Calculated properties

crystal, symmetry, system, method, remark, surface energy [J/m²]
Fe7Ni3, C2/m, "(1 0 0) facet, film thickness 12.6 Å", r2SCAN, doubtful: it includes the strain energy of another functional's geometry, 2.39
ZrCuAl, P-62m, "(10-10) facet, film thickness 17.0 Å", PET-OMat-S (machine-learned potential), -, 1.87